DFT (r2SCAN) gives a neutral vacancy on the As sublattice (V_As) (next to 3 Co, 1 Pd and 4 Ti) in As4Co2Pd2Ti3 (Pm) (33-atom cell) a mean outward relaxation of the nearest neighbours around the defect of -0.119 Å and a max. displacement of host atoms of 0.463 Å. DFT (r2SCAN) gives a Fe dopant on a Sn site (Fe_Sn) in NSc2SnTi (P4/mmm) (25% Fe) a D(E) averaged from about 0.4 eV below to about 0.4 eV above EF of 0.601 states/eV per atom. DFT (r2SCAN) predicts that a Cl dopant on a Te site (Cl_Te) in wurtzite MgTe (1 in 18) has a unit cell dimension a of 4.562 Å, a c of 7.431 Å, a ⟨d⟩ from the doped site to its 4 NNs of 2.697 Å and a change in average atomic volume of -0.721 %. DFT (r2SCAN) gives PtTe(10-10) surface (P63/mmc) (14.6 Å film) a vacuum work function of 4.79 eV. DFT (r2SCAN) gives zincblende BeS (F-43m) a unit cell dimension a of 4.873 Å. Measurements on it find a = 4.863 Å (zinc blende, 298 K, X-ray diffraction). DFT (PBEsol) gives C2TiZr2 (C2/m) a D(E) averaged from about 0.2 eV below to about 0.2 eV above EF of 0.423 states/eV per atom, a Hill-averaged shear modulus GH of 119.5 GPa, a VRH Young's modulus of 292.6 GPa, a Poisson's ratio (Voigt–Reuss–Hill average) of 0.224, a polycrystalline longitudinal elastic wave velocity vl of 7.513 km/s and an isotropic aggregate VS of 4.479 km/s. DFT (r2SCAN) predicts that a neutral Y vacancy in YNi5B2 (Immm) (32-atom cell) has a mean outward relaxation of the nearest neighbours around the defect of -0.018 Å and a max. displacement of host atoms of 0.037 Å. MACE-MPA-0 (machine-learned potential) gives Ag2BaS2SeSnTe (P1) a Debye temperature from elastic constants of 152.9 K.